Compound, Symmetry, Functional, Calculated direct–fundamental bandgap difference (optimally tuned hybrid functional) [eV]
Ba2Zn(PO4)2, C2/m, "an optimally tuned hybrid (PBE-based, with a spin-orbit correction)", 0.28